DFT results

* gaseous MoO2(Me-amd), name: (N,N'-dimethylacetamidinato)dioxomolybdenum: r2SCAN-D4//ωB97X-D3(BJ) (remark: not checked against measurements) IP_vert 7.44 eV, adiabatic ionization energy 7.12 eV, vertical electron affinity 0.54 eV, adiabatic electron affinity 0.97 eV, vertical detachment energy of the anion 1.18 eV
* gaseous SiH2(SH), name: dihydrido(sulfanyl)silicon: ωB97M-V//ωB97X-D3(BJ) (remark: not checked against measurements) IP_vert 8.08 eV, adiabatic ionization energy 7.20 eV, vertical electron affinity 1.00 eV, adiabatic electron affinity 1.79 eV, vertical detachment energy of the anion 2.39 eV
* gaseous MoCl4(NEt2), name: tetrachloro(diethylamido)molybdenum: B2GP-PLYP-D3(BJ)//ωB97X-D3(BJ) (remark: not checked against measurements) IP_vert 7.83 eV, vertical electron affinity 2.57 eV, adiabatic electron affinity 3.35 eV
* gaseous SnBr2, name: tin dibromide: ωB97M-V//ωB97X-D3(BJ) (remark: not checked against measurements) IP_vert 9.66 eV, adiabatic ionization energy 9.48 eV, vertical electron affinity 1.50 eV, adiabatic electron affinity 1.73 eV, vertical detachment energy of the anion 1.86 eV